Simulation summary

Crystal; Symmetry; System; Theory; Remark; Formation energy [eV]
Al3InP2As2; Pm, no. 6; v_Al[0] (site 2 of 3), 32-atom cell, chemical potentials of the pure elements; DFT-HSE06; doubtful: it includes the strain energy of another functional's geometry; 4.38